Simulation summary

r2SCAN meta-GGA predicts that In3SbSe2 [I4/mmm] (remark: without LO-TO splitting) has an ω_max(Γ) of 153 cm^-1. WC predicts that Al1 Ga1 O4 Rb2 [I-4, #82] has a volume of 15.7 Å³/atom. optB88-vdW predicts that Ag1 In1 S3 Zn1 [Cm, #8] has an enthalpy of formation of -0.68 eV per atom. LMBJ gives O5 Sc2 Sr2 [C2/m, #12] (remark: doubtful) a m_h* (harmonic average over directions) of 1.832 m₀. DFT (PBEsol) gives Ag1 C4 In1 N4 [P-43m, #215] (at 3 GPa) an ε(0) of 3.4. r2SCAN meta-GGA gives Cr1 F6 Rb1 [R-3, #148] (remark: without LO-TO splitting) an ω_max(Γ) of 661 cm^-1. DFT-LDA gives orthorhombic plumbous oxide (+0.5% biaxial strain in the (100) plane) a lowest zone-center optical phonon frequency (negative if imaginary) of 56.65 cm^-1. HISS predicts that Mg1 N2 Ti3 [P6_3/mmc, #194] has a volume of 12.6 Å³/atom. DFT (PBEsol) gives Mo1 Ta2 Ti1 [Immm, #71] a volume of 16.7 Å³/atom. r²SCAN+rVV10 predicts that ordered Ge0.5Si0.5C [R3m, #160] has a volume of 11.6 Å³/atom. BEEF-vdW gives LaAgIn3 [I4mm] an enthalpy of formation of -0.31 eV per atom. DFT (PBEsol) gives HfPdGe2 [P4/mmm] a density of states within about 0.2 eV of the Fermi energy of 0.512 states/eV per atom, an average Fermi velocity of 5.727 10⁵ m/s, a modulus of rigidity (Hill average) of 23.65 GPa, an isotropic Young's modulus in the Voigt–Reuss–Hill (VRH) scheme of 67.23 GPa, a C11 of 161.2 GPa and a C12 of 154.2 GPa. r2SCAN meta-GGA gives Ta4SiC [P2/m] a volume of 15.9 Å³/atom. HSE06 hybrid DFT gives geikielite (magnesium titanium trioxide) [R-3, #148] (-4.5% uniaxial strain along [0001], other dimensions held) a calculated band-gap energy of 5.20 eV. In experiments on unstrained MgTiO3 (R-3), the band gap is 3.7 eV (298 K). DFT (PBEsol) predicts that KLiZnTe2 [P3m1] (remark: without LO-TO splitting) has an ω_max(Γ) of 339 cm^-1. DFT-LDA predicts that Ca4 Cl1 I1 N2 [P-6m2, #187] has a lowest zone-center optical phonon frequency (negative if imaginary) of 69.29 cm^-1.